First-principles data

## single Pd adatom on clean NiSi(010) (Pnma setting with b as the shortest axis)
rev-vdW-DF2 results
remark: the same calculation in r2SCAN+rVV10 missed its lab check on barriers; the thin slab distorts; the surface is metastable, as it has a lower form
second-lowest directional hopping barrier for surface diffusion: 1.639 eV